At the DFT-r2SCAN level, Sc5Co6Al (Cmmm) shows a Sc 3d PDOS at EF (states/eV/Sc atom) of 0.17, a Co 3d PDOS at EF (states/eV/Co atom) of 0.16 and an Al 3p PDOS at EF (states/eV/Al atom) of 0.30.

According to r2SCAN+rVV10, La3P2S (P-3m1) has a bulk modulus K of 80 GPa.

According to r2SCAN+rVV10, C6H8BaO10S2 (P-1) has an elastic stiffness constant C24 of -3.0 GPa, an elastic stiffness constant C25 of 2.9 GPa, an elastic stiffness constant C26 of 4.9 GPa, an elastic stiffness constant C34 of 6.1 GPa, an elastic stiffness constant C35 of -2.9 GPa and an elastic stiffness constant C36 of -1.9 GPa.

According to DFT-r2SCAN, Ba2GaSn6 (Fm-3m) has a DOS at EF with SOC of 0.40 per eV per atom.

According to DFT-r2SCAN, SrPd3Si2 (P6/mmm) has a mean atomic volume of 18 Å3/atom.

According to DFT-r2SCAN, TiTaCo2 (P4/mmm) has a colour parameter L* of 75, a CIELAB a* of 1, a b* coordinate in CIELAB colour space of -2 and a chroma (C*ab) of 2.

At the r2SCAN+rVV10 level, Fr2LiInSb2 (Ibam) shows an electric field gradient Vzz at Fr of -4.14 ×10²¹ V/m², an asymmetry parameter η of the Fr EFG tensor of 0.84, an electric field gradient Vzz at Li of 0.07 ×10²¹ V/m², an asymmetry parameter η of the Li EFG tensor of 0.92, a size of the Li NMR quadrupolar coupling CQ of 0.068 MHz and a max. NQR freq. (Li) of 0.039 MHz.

According to DFT-r2SCAN, RbMg2In2Cl7 (C2/m) has a r²SCAN bandgap excluding SOC of 3.74 eV.

According to DFT-r2SCAN, LiAg2SbCl6 (R3) has an effective mass of conduction electrons within the a–b plane of 1.1 mₑ and a conduction-band effective mass along c of 4.0 mₑ.

At the r2SCAN+rVV10 level, Rb3Sr2UTe6 (C2/m) shows a ⟨q_Bader⟩(Rb) of 0.78 e, a ⟨q_Bader⟩(Sr) of 1.48 e, a ⟨q_Bader⟩(U) of 1.82 e and a ⟨q_Bader⟩(Te) of -1.19 e.

At the r2SCAN+U level, Cr2F7 (Imma) shows an electron density-of-states effective mass of 32 mₑ, an effective density of states at the conduction band edge at 300 K of 4.5e+21 per cm³, an energy offset of the next same-spin conduction band of 0.00 eV, a valence-band density-of-states effective mass of 26 mₑ, an effective valence band density of states (300 K) of 3.3e+21 per cm³ and a separation of the two highest valence bands in the VBM spin channel of 0.04 eV.

According to DFT-r2SCAN, WMo4Cr (P4/mmm) has a ΔEf of 0.1 eV per atom.

At the DFT-r2SCAN level, LiLa3GeS7 (P6_3) shows a bulk modulus K of 64 GPa.

According to DFT-r2SCAN, PuPdPb (P6_3/mmc) has a distance between the nearest palladium and lead atoms of 2.89 Å and a distance between nearest plutonium atoms of 3.10 Å.

At the r2SCAN+U+rVV10 level, K2AgFeCl6 (P2_1/c) shows a ΔEf of -1.5 eV per atom.

At the DFT-HSE06 level, Ba2IrH5 (I4mm) shows a computed energy gap of 0.8 eV.

At the r2SCAN+U level, Ba2LaNpO6 (P2_1/c) shows a mean atomic volume of 18 Å3/atom.

According to DFT-r2SCAN, double perovskite Sr2ZnMoO6 (I4/m) has an electron density-of-states effective mass of 3.6 mₑ, an effective density of states at the conduction band edge at 300 K of 1.7e+20 per cm³, an energy difference between the first and second conduction bands of 0.45 eV, an effective hole mass of 1.1 mₑ, a valence-band density-of-states effective mass of 6.2 mₑ and an effective valence band density of states (300 K) of 3.8e+20 per cm³.

According to DFT-r2SCAN, HfTiP2 (P6_3mc) has an elastic stiffness constant C11 of 236 GPa, an elastic stiffness constant C12 of 88.4 GPa, an elastic stiffness constant C13 of 99.9 GPa, an elastic stiffness constant C33 of 270 GPa and an elastic stiffness constant C44 of 137 GPa.

According to r2SCAN+U, BaCo3V2O8(OH)2 (R-3m) has an average atomic basin volume of barium from Bader analysis of 25.6 Å³, an average atomic basin volume of cobalt from Bader analysis of 8.9 Å³, an average atomic basin volume of vanadium from Bader analysis of 7.5 Å³, an average atomic basin volume of oxygen from Bader analysis of 14.3 Å³ and an average atomic basin volume of hydrogen from Bader analysis of 1.4 Å³.

At the r2SCAN+rVV10 level, C26H27NO4 (P1) shows a ⟨q_Bader⟩(C) of 0.17 e, a ⟨q_Bader⟩(H) of 0.05 e, a ⟨q_Bader⟩(O) of -1.18 e and a ⟨q_Bader⟩(N) of -1.09 e.

At the DFT-r2SCAN level, Hf9TiIn2 (P4/mmm) shows a colour parameter L* of 80, a CIELAB a* of 0.00, a b* coordinate in CIELAB colour space of 4 and a chroma (C*ab) of 4.

At the r2SCAN+rVV10 level, C17H15N7O (P-1) shows a CBM effective mass of 4.10 mₑ.

At the r2SCAN+rVV10 level, Ba2Hf3Se8 (C2/m) shows a ΔEf of -1.8 eV per atom.

According to DFT-r2SCAN, Sc3CuO (Pm-3m) has a G of 74.2 GPa, an E-modulus of 182 GPa, a Poisson's ratio ν of 0.23, a density of 4.41 g/cm³, a bulk modulus of elasticity of 111 GPa and a universal elastic anisotropy (AU) of 0.00.

At the DFT-r2SCAN level, antiperovskite Co3InN shows a N 2p orbital occupancy per atom of 4.3 and a mean energy of the filled nitrogen 2p states measured from the Fermi level of -7.02 eV.

At the DFT-r2SCAN level, FeGaGe (Fddd) shows a Fe 3d orbital occupancy per atom of 6.9, a mean energy of the filled iron 3d states measured from the Fermi level of -2.68 eV, a Ga 4s orbital occupancy per atom of 1.2, a mean energy of the filled gallium 4s states measured from the Fermi level of -6.37 eV, a Ga 4p orbital occupancy per atom of 2.1 and a mean energy of the filled gallium 4p states measured from the Fermi level of -4.48 eV.

At the DFT-r2SCAN level, K3Ca2RuO6 (C2/m) shows a hole effective mass along a of 3.0 mₑ.

At the DFT-r2SCAN level, Ho2Pd2Pb (P4/mbm) shows a DOS at EF with SOC of 0.53 per eV per atom.

According to DFT-r2SCAN, ScNb2Ru5B2 (Cmmm) has a Sc 3d orbital occupancy per atom of 1.7, a mean energy of the filled scandium 3d states measured from the Fermi level of -2.05 eV, a Nb 4d orbital occupancy per atom of 4.0, a mean energy of the filled niobium 4d states measured from the Fermi level of -2.85 eV, a Ru 4d orbital occupancy per atom of 7.2 and a mean energy of the filled ruthenium 4d states measured from the Fermi level of -2.73 eV.

At the DFT-r2SCAN level, RhPtGa (Pnma) shows a distance between the nearest rhodium and gallium atoms of 2.53 Å and a distance between the nearest platinum and gallium atoms of 2.55 Å.

According to r2SCAN+rVV10, LaY2ScSb4 (P2/m) has a La 5d PDOS at EF (states/eV/La atom) of 0.14, a La 4f PDOS at EF (states/eV/La atom) of 0.031, an Y 4d PDOS at EF (states/eV/Y atom) of 0.12, a Sc 3d PDOS at EF (states/eV/Sc atom) of 0.14, a Sb 5s PDOS at EF (states/eV/Sb atom) of 0.00 and a Sb 5p PDOS at EF (states/eV/Sb atom) of 0.084.